Calculated properties

Formula; Symmetry; Theory; Result
Ca2Mg3Ni2; C2/m, monoclinic; r2SCAN; "L* (CIELAB colour) 82; a* value 2; b* value -3; chroma C* 3"
V2MoZn; Cmmm, orthorhombic; r2SCAN; magnetic moment per atom 0.0 μB per atom
CuIn2PSe2; I-4m2, tetragonal; r2SCAN+rVV10; "K/μ 2.55; longitudinal speed of sound 4.32 km/s; shear-wave speed cs 2.19 km/s; vm 2.46 km/s; θD 252 K; minimum lattice thermal conductivity 0.57 W/mK"
Ba2MgAsP; Cmc2_1, orthorhombic; r2SCAN+rVV10; "K/μ 1.64; longitudinal speed of sound 4.13 km/s; shear-wave speed cs 2.39 km/s; vm 2.66 km/s; θD 251 K; minimum lattice thermal conductivity 0.50 W/mK"